Simulation summary

YbPd2Pt [P4/mmm] by MACE-MPA-0 (machine-learned potential) => cell volume per atom 16.9 Å3/atom
TbYCuInC [Pmm2], superlattice, 2/2 stacking by DFT (PBEsol) => enthalpy of formation -0.27 eV/atom
Cd₂TaN₃ [Cmc2₁] by DFT (PBEsol) => orientationally averaged effective hole mass (harmonic average) 1.336 m_0
Ta₃Nb₃GaPt [R-3], superlattice, 2/2 stacking by PET-OMAD-S (machine-learned potential) => enthalpy of formation -0.32 eV/atom
tetragonal potassium niobate by DD-RSH-CAM => threshold energy for strong absorption (10 per micrometer) 4.822 eV, reflectance at 589 nm 12.94 %, index of refraction n for 589 nm light 2.123, Im(ñ) at 589 nm 0.000, index of refraction n for 193 nm light 2.817, Im(ñ) at 193 nm 1.066; vs experiment: KNbO3 (amorphous): refractive index = 2.119 (barrier layer amorphised by He ion implantation, waveguide mode profiling)
Cu₃Ag₃Al₂ [Pmm2], superlattice, 1/1 stacking by hybrid DFT (HSE06) => enthalpy of formation -0.06 eV/atom
LuScMn2Ru2Si4 [C222] by DFT (r2SCAN) => enthalpy of formation -0.79 eV/atom
wurtzite-derived Mg2SbN3 [Cmc21] by revTPSS => orientationally averaged effective hole mass (harmonic average) 0.464 m_0
NiPdSi [P4/nmm] by hybrid DFT (HSE06) => enthalpy of formation -0.77 eV/atom
B2 PdAl by DFT (LDA) => enthalpy of formation -0.92 eV/atom; vs experiment: PdAl (phase not stated): formation enthalpy = -185 kJ/mol
CdSnSe [Cmme] by DFT (r2SCAN) => volumetric mass density 6.534 g/cm3, average nearest-neighbor distance 2.867 Å, lattice constant a 5.917 Å, b lattice parameter 6.022 Å, cell parameter along the c axis 8.847 Å, mean Cd–neighbor distance (8 nearest neighbors) 3.176 Å
dysprosium trihydride [P6₃/mmc] by WC => density of states N(E) averaged over approximately E_F ± 0.4 eV 1.160 states/eV per atom, degree of spin polarisation around E_F -96.10 %, highest spin magnetic moment among all atomic sites 4.876 μ_B
TiCoSi [Pnma] by optPBE-vdW => density of states N(E) averaged over approximately E_F ± 0.4 eV 0.771 states/eV per atom
KErO₂ [R-3m] by DFT (LDA) => degree of spin polarisation around E_F -100 %, highest spin magnetic moment among all atomic sites 2.808 μ_B
SrMgCu2 [P4/mmm] by SCAN+rVV10 => density of states N(E) averaged over approximately E_F ± 0.4 eV 0.430 states/eV per atom
Ag₂AlGaS₄ [P3m1], superlattice, 1/1 stacking by hybrid DFT (HSE06) => volumetric mass density 4.896 g/cm3, average nearest-neighbor distance 2.429 Å, lattice constant a 3.547 Å, cell parameter along the c axis 13.71 Å, mean Al–neighbor distance (6 nearest neighbors) 2.429 Å, mean Ga–neighbor distance (6 nearest neighbors) 2.455 Å
Y₃Sc₃Zn₂N₂ [R-3m], superlattice, 2/2 stacking by DFT (r2SCAN) => density of states N(E) averaged over approximately E_F ± 0.4 eV 0.670 states/eV per atom
VPdIr₄ [C2/m] by DFT (PBEsol) => density of states N(E) averaged over approximately E_F ± 0.4 eV 1.028 states/eV per atom
Ta2VMn [P4/mmm] by DFT (PBEsol) => density of states N(E) averaged over approximately E_F ± 0.4 eV 0.893 states/eV per atom
TiRh₄ZnCdAl [P4/mmm], superlattice, 3/3 stacking by DFT (r2SCAN) => cell volume per atom 14.3 Å3/atom
In₄AlBP₂Bi₄ [C222], superlattice, 2/2 stacking by DFT (r2SCAN) => computed band-gap energy 0.00 eV
RhSbS [P2₁3] by PBEsol+DMFT => largest paramagnetic-state d-shell local moment at long times 0.000 μ_B, largest instantaneous d-electron local moment 1.158 μ_B
orthorhombic lanthanum tantalate by SevenNet-l3i5 (machine-learned potential) => enthalpy of formation -3.24 eV/atom
Ba₃Ca₃S₅ [C2/m], superlattice, 2/2 stacking by DFT (r2SCAN) => cell volume per atom 30.4 Å3/atom